First-principles data

[RPBE at r²SCAN's lattice] disilicon dinitride oxide (Cmc21), Al_Si–V_O, C1 geometry, q = -1: average distance between the defect Al atom and 3 neighboring N atoms = 1.869 Å